Relaxed structures from a DFT study of HBr adsorbed on β-Si3N4(0001) with 6.0 Si-H and 6.0 NH per nm²

They can include metastable forms and reference structures, such as a clean host or a free molecule. Learned potentials proposed many of the starting structures, and made any amorphous part.

A slab (BrH37N60Si45), relaxed in r2SCAN+rVV10 with the first 60 atoms held:
143
Lattice="13.1581 0 0 -6.5791 11.3953 0 0 0 25" pbc="T T F"
H 10.907 0.976 5
H 6.859 1.361 5
H 1.971 1.461 5
H 4.328 4.775 5
H 0.28 5.159 5
H 8.55 5.26 5
H -2.251 8.573 5
H 6.859 8.957 5
H 1.971 9.058 5
H 4.546 1.866 5.36
H -0.657 2.727 5.36
H 9.268 3.005 5.359
H -2.033 5.664 5.36
H 5.922 6.525 5.36
H 2.689 6.803 5.359
H 4.546 9.463 5.36
H -0.657 10.323 5.36
H -3.89 10.602 5.359
N 8.772 0 6.197
Si 10.487 0.212 6.197
Si 7.731 1.379 6.197
Si 1.52 2.207 6.197
N -0.203 2.392 6.197
N 4.609 2.426 6.197
N 8.752 2.779 6.197
N 2.193 3.798 6.197
Si 3.908 4.011 6.197
Si 1.152 5.177 6.197
Si 8.099 6.006 6.197
N -1.97 6.225 6.197
N 6.376 6.191 6.197
N 2.173 6.577 6.197
N -4.386 7.597 6.197
Si -2.672 7.809 6.197
Si 7.731 8.975 6.197
Si 1.52 9.804 6.197
N -0.203 9.989 6.197
N 4.609 10.023 6.197
N -4.406 10.375 6.197
N 4.386 0 7.649
N 10.985 1.02 7.649
N 1.97 1.372 7.649
N 6.782 1.406 7.649
Si 5.059 1.591 7.649
Si -1.152 2.42 7.649
Si 9.251 3.586 7.649
N -2.193 3.799 7.649
N 4.406 4.818 7.649
N 0.203 5.205 7.649
N 8.549 5.171 7.649
Si -1.52 5.389 7.649
Si 5.427 6.218 7.649
Si 2.672 7.384 7.649
N 4.386 7.597 7.649
N -2.173 8.617 7.649
N 1.97 8.969 7.649
N 6.782 9.003 7.649
Si 5.059 9.188 7.649
Si -1.152 10.017 7.649
Si -3.908 11.183 7.649
N 8.773 0 9.113
Si 10.488 0.202 9.091
Si 7.738 1.386 9.095
Si 1.508 2.211 9.095
N -0.219 2.391 9.102
N 4.615 2.413 9.104
N 8.762 2.79 9.105
N 2.192 3.798 9.111
Si 3.908 3.999 9.094
Si 1.16 5.184 9.095
Si 8.089 6.01 9.095
N -1.962 6.212 9.103
N 6.361 6.191 9.103
N 2.181 6.59 9.104
N -4.386 7.597 9.11
Si -2.669 7.798 9.095
Si 7.74 8.982 9.094
Si 1.508 9.808 9.094
N -0.219 9.989 9.105
N 4.617 10.011 9.104
N -4.398 10.388 9.104
N 10.967 1.022 10.533
N 1.974 1.388 10.536
N 6.791 1.38 10.533
N 4.383 4.82 10.533
N 0.214 5.19 10.534
N 8.562 5.191 10.534
N -2.194 8.615 10.536
N 1.982 8.989 10.534
N 6.793 8.984 10.533
Si 5.075 1.589 10.568
Si -1.158 2.412 10.568
Si 9.244 3.604 10.569
Si -1.502 5.391 10.569
Si 5.418 6.203 10.567
Si 2.664 7.401 10.568
Si 5.08 9.184 10.564
Si -1.164 10.001 10.569
Si -3.919 11.198 10.57
N 4.383 -0.001 10.682
N -2.192 3.801 10.675
N 4.386 7.597 10.68
Si 10.464 0.24 11.984
Si 7.699 1.356 12.009
Si 1.557 2.2 12.008
N -0.15 2.379 11.958
N 4.604 2.491 11.952
N 8.699 2.744 11.951
Si 3.894 4.052 12.007
Si 1.123 5.153 12.009
Si 8.139 5.996 12.008
N 6.433 6.163 11.95
N -1.979 6.283 11.957
N 2.122 6.545 11.953
Si -2.682 7.845 12.011
Si 7.701 8.944 12.009
Si 1.556 9.792 12.008
N -0.148 9.961 11.954
N 4.603 10.085 11.951
N -4.463 10.339 11.954
N 8.77 0.002 12.159
N 2.192 3.801 12.157
N -4.386 7.597 12.158
H 4.549 1.936 12.795
H -0.562 2.855 12.753
H 9.088 3.084 12.823
H -2.049 5.713 12.792
H 5.974 6.466 12.799
H 2.627 6.779 12.798
H 4.535 9.526 12.791
H -0.607 10.267 12.801
H -3.961 10.578 12.799
H 10.959 1.01 13.169
H 2.009 1.398 13.167
H 6.79 1.373 13.176
H 4.367 4.838 13.169
H 0.207 5.166 13.169
H 8.578 5.195 13.17
H -2.213 8.635 13.171
H 2.005 8.997 13.173
H 6.782 8.959 13.169
H 10.9 2.131 14.102
Br 10.901 3.35 14.903

A slab (BrH37N60Si45), relaxed in r2SCAN+rVV10 with the first 60 atoms held:
143
Lattice="13.1581 0 0 -6.5791 11.3953 0 0 0 25" pbc="T T F"
H 10.907 0.976 5
H 6.859 1.361 5
H 1.971 1.461 5
H 4.328 4.775 5
H 0.28 5.159 5
H 8.55 5.26 5
H -2.251 8.573 5
H 6.859 8.957 5
H 1.971 9.058 5
H 4.546 1.866 5.36
H -0.657 2.727 5.36
H 9.268 3.005 5.359
H -2.033 5.664 5.36
H 5.922 6.525 5.36
H 2.689 6.803 5.359
H 4.546 9.463 5.36
H -0.657 10.323 5.36
H -3.89 10.602 5.359
N 8.772 0 6.197
Si 10.487 0.212 6.197
Si 7.731 1.379 6.197
Si 1.52 2.207 6.197
N -0.203 2.392 6.197
N 4.609 2.426 6.197
N 8.752 2.779 6.197
N 2.193 3.798 6.197
Si 3.908 4.011 6.197
Si 1.152 5.177 6.197
Si 8.099 6.006 6.197
N -1.97 6.225 6.197
N 6.376 6.191 6.197
N 2.173 6.577 6.197
N -4.386 7.597 6.197
Si -2.672 7.809 6.197
Si 7.731 8.975 6.197
Si 1.52 9.804 6.197
N -0.203 9.989 6.197
N 4.609 10.023 6.197
N -4.406 10.375 6.197
N 4.386 0 7.649
N 10.985 1.02 7.649
N 1.97 1.372 7.649
N 6.782 1.406 7.649
Si 5.059 1.591 7.649
Si -1.152 2.42 7.649
Si 9.251 3.586 7.649
N -2.193 3.799 7.649
N 4.406 4.818 7.649
N 0.203 5.205 7.649
N 8.549 5.171 7.649
Si -1.52 5.389 7.649
Si 5.427 6.218 7.649
Si 2.672 7.384 7.649
N 4.386 7.597 7.649
N -2.173 8.617 7.649
N 1.97 8.969 7.649
N 6.782 9.003 7.649
Si 5.059 9.188 7.649
Si -1.152 10.017 7.649
Si -3.908 11.183 7.649
N 8.772 0 9.111
Si 10.488 0.2 9.094
Si 7.739 1.385 9.094
Si 1.509 2.211 9.091
N -0.218 2.392 9.104
N 4.614 2.413 9.105
N 8.76 2.791 9.103
N 2.192 3.798 9.113
Si 3.91 4.001 9.095
Si 1.161 5.185 9.094
Si 8.088 6.011 9.094
N -1.962 6.211 9.104
N 6.36 6.192 9.104
N 2.182 6.59 9.104
N -4.386 7.598 9.111
Si -2.669 7.799 9.095
Si 7.739 8.984 9.095
Si 1.508 9.808 9.095
N -0.218 9.989 9.103
N 4.616 10.01 9.104
N -4.399 10.39 9.102
N 10.963 1.02 10.533
N 1.98 1.386 10.533
N 6.793 1.385 10.534
N 4.379 4.824 10.533
N 0.215 5.185 10.535
N 8.561 5.189 10.533
N -2.191 8.615 10.534
N 1.978 8.988 10.536
N 6.794 8.992 10.536
Si 5.078 1.588 10.569
Si -1.166 2.404 10.564
Si 9.242 3.602 10.568
Si -1.502 5.388 10.568
Si 5.417 6.205 10.568
Si 2.664 7.403 10.569
Si 5.078 9.19 10.57
Si -1.159 10.001 10.569
Si -3.912 11.192 10.569
N -2.193 3.798 10.68
N 4.387 7.6 10.682
N -2.192 11.393 10.675
Si 10.474 0.254 12.009
Si 7.702 1.349 12.008
Si 1.554 2.213 11.984
N -0.147 2.367 11.951
N 4.607 2.49 11.951
N 8.7 2.742 11.951
Si 3.904 4.05 12.009
Si 1.123 5.153 12.008
Si 8.141 5.997 12.007
N 6.434 6.163 11.952
N -1.973 6.285 11.953
N 2.122 6.543 11.954
Si -2.678 7.846 12.009
Si 7.706 8.947 12.008
Si 1.556 9.795 12.011
N -0.149 9.968 11.957
N 4.606 10.09 11.954
N -4.444 10.335 11.958
N 8.772 0 12.159
N 2.196 3.8 12.16
N -4.383 7.597 12.158
H 4.704 1.982 12.822
H -0.597 2.71 12.79
H 9.194 2.986 12.799
H -2.024 5.73 12.797
H 5.981 6.49 12.795
H 2.619 6.785 12.801
H 4.559 9.536 12.799
H -0.607 10.316 12.791
H -3.826 10.454 12.753
H 10.947 1.043 13.168
H 1.974 1.4 13.169
H 6.789 1.369 13.17
H 4.373 4.829 13.176
H 0.209 5.161 13.173
H 8.586 5.194 13.169
H -2.207 8.632 13.169
H 2.005 8.994 13.171
H 6.784 8.956 13.166
H 2.977 0.889 14.098
Br 4.029 0.276 14.901

A slab (BrH37N60Si45), relaxed in r2SCAN+rVV10 with the first 60 atoms held:
143
Lattice="13.1581 0 0 -6.5791 11.3953 0 0 0 25" pbc="T T F"
H 10.907 0.976 5
H 6.859 1.361 5
H 1.971 1.461 5
H 4.328 4.775 5
H 0.28 5.159 5
H 8.55 5.26 5
H -2.251 8.573 5
H 6.859 8.957 5
H 1.971 9.058 5
H 4.546 1.866 5.36
H -0.657 2.727 5.36
H 9.268 3.005 5.359
H -2.033 5.664 5.36
H 5.922 6.525 5.36
H 2.689 6.803 5.359
H 4.546 9.463 5.36
H -0.657 10.323 5.36
H -3.89 10.602 5.359
N 8.772 0 6.197
Si 10.487 0.212 6.197
Si 7.731 1.379 6.197
Si 1.52 2.207 6.197
N -0.203 2.392 6.197
N 4.609 2.426 6.197
N 8.752 2.779 6.197
N 2.193 3.798 6.197
Si 3.908 4.011 6.197
Si 1.152 5.177 6.197
Si 8.099 6.006 6.197
N -1.97 6.225 6.197
N 6.376 6.191 6.197
N 2.173 6.577 6.197
N -4.386 7.597 6.197
Si -2.672 7.809 6.197
Si 7.731 8.975 6.197
Si 1.52 9.804 6.197
N -0.203 9.989 6.197
N 4.609 10.023 6.197
N -4.406 10.375 6.197
N 4.386 0 7.649
N 10.985 1.02 7.649
N 1.97 1.372 7.649
N 6.782 1.406 7.649
Si 5.059 1.591 7.649
Si -1.152 2.42 7.649
Si 9.251 3.586 7.649
N -2.193 3.799 7.649
N 4.406 4.818 7.649
N 0.203 5.205 7.649
N 8.549 5.171 7.649
Si -1.52 5.389 7.649
Si 5.427 6.218 7.649
Si 2.672 7.384 7.649
N 4.386 7.597 7.649
N -2.173 8.617 7.649
N 1.97 8.969 7.649
N 6.782 9.003 7.649
Si 5.059 9.188 7.649
Si -1.152 10.017 7.649
Si -3.908 11.183 7.649
Si 10.49 0.203 9.092
Si 7.736 1.384 9.099
Si 1.511 2.208 9.099
N -0.217 2.391 9.101
N 4.623 2.416 9.102
N 8.754 2.792 9.105
N 2.193 3.797 9.106
Si 3.91 3.999 9.097
Si 1.161 5.18 9.094
Si 8.086 6.014 9.094
N -1.963 6.214 9.1
N 6.359 6.194 9.105
N 2.178 6.591 9.102
N -4.388 7.603 9.115
Si -2.673 7.794 9.091
Si 7.736 8.992 9.101
Si 1.517 9.808 9.089
N -0.213 9.989 9.106
N 4.608 10.007 9.106
N -4.394 10.389 9.104
N 2.193 11.393 9.11
N 10.953 1.032 10.528
N 1.98 1.388 10.536
N 6.79 1.356 10.546
N 4.378 4.815 10.539
N 0.216 5.191 10.531
N 8.564 5.197 10.531
N -2.176 8.602 10.54
N 1.97 8.98 10.536
N 6.789 9.004 10.546
Si -1.205 10.01 10.518
N 4.392 0.002 10.641
Si 5.072 1.6 10.575
Si -1.158 2.411 10.565
Si 9.253 3.615 10.558
Si -1.497 5.389 10.562
Si 5.412 6.194 10.571
Si 2.665 7.385 10.571
Si 5.073 9.186 10.573
Si -3.921 11.199 10.579
N -2.187 3.804 10.658
N 4.383 7.594 10.68
N -0.15 2.369 11.947
N 8.722 2.768 11.945
N -1.976 6.285 11.944
N 4.545 10.085 11.945
Si 10.462 0.276 12.002
Si 7.69 1.413 12.03
Si 1.56 2.185 12.027
N 4.601 2.47 11.961
Si 3.903 4.025 12.019
Si 1.124 5.133 12.009
Si 8.127 5.994 12.009
N 6.424 6.151 11.954
N 2.101 6.549 11.961
Si -2.712 7.833 12.015
Si 7.711 8.972 12.022
Si 1.656 9.816 12.004
N -0.176 9.866 12.035
N -4.416 10.331 11.962
N 8.744 0.033 12.137
N 2.194 3.794 12.15
N 8.752 7.596 12.154
H -0.411 8.936 12.4
H 4.545 1.87 12.795
H -0.612 2.649 12.803
H 9.107 3.103 12.818
H -1.981 5.743 12.799
H 5.963 6.428 12.81
H 2.664 6.725 12.785
H 4.671 9.602 12.825
H -0.629 10.489 12.795
H -3.844 10.554 12.787
H 10.93 1.035 13.177
H 1.983 1.385 13.184
H 6.806 1.441 13.198
H 4.364 4.834 13.168
H 0.198 5.15 13.162
H 8.578 5.197 13.17
H -2.199 8.597 13.166
H 2.009 8.996 13.172
H 6.779 8.984 13.172
Br -1.95 11.293 14.257
